Simulation summary

hexagonal LiMgIn (P63/mmc) / r2SCAN, for the best-conducting or the mean polarisation / lowest plasmon energy (best-conducting or mean polarization) 11.41 eV
tetragonal dimagnesium cobalt pentahydride (Mg2CoH5) (P4/nmm) / the Bethe-Salpeter equation (on r2SCAN's bands) / Eb^BSE (lowest singlet exciton) 0.209 eV / exciton singlet–triplet splitting 239.2 meV / energy of the first non-dark singlet exciton relative to the lowest singlet 34 meV / first bright exciton energy above S1 34 meV
MoAl4 (Cmmm) / r²SCAN (remark: the magnetic order is undecided) / maximum magnetic moment on an individual atom 0.52 μ_B / net magnetization 0.11 T / magnitude of the spin polarization at the Fermi level 6 % / magnetic energy difference ΔE = E_other − EFM (lowest-energy other order) 1 meV per magnetic atom
orthorhombic MgGa2SiN4 (Pmn21) / r²SCAN / bulk elastic modulus 193 GPa
orthorhombic strontium thioaluminate (SrAl2S4) (Cccm) / r²SCAN / crystal density 2.70 g/cc / formation energy ΔEcp relative to the most competing phases 9 meV per atom / E_coh per atom 4.66 eV atom⁻¹
tetragonal Sr3AlO4F (I4/mcm) / AMSET without the carriers' screening of phonons (r2SCAN's bands fitted to HSE06's, with spin-orbit coupling) / n-type carrier mobility at 600 K computed with AMSET 9 cm²/(V s) / n-type PF_max at 600 K calculated with AMSET 1.2 μW/(cm K²) / AMSET-predicted Seebeck coefficient α at 600 K for 10¹⁹ cm⁻³ electron doping -252 μV K⁻¹ / maximum n-type thermoelectric figure of merit at 600 K for an assumed κL 0.06 / μe (AMSET, 600 K, second-best axis) 8 cm²/(V s) / polar optical phonon scattering rate of electrons in the pure crystal at 600 K 477.7 per ps
Mn3Cr2Ge3O12 (Ia-3d) / r2SCAN+U / enthalpy of formation -2.09 eV atom⁻¹
orthorhombic Th5As4Se(1 0 3) surface (Immm) / r²SCAN / surface energy 1.10 J m⁻²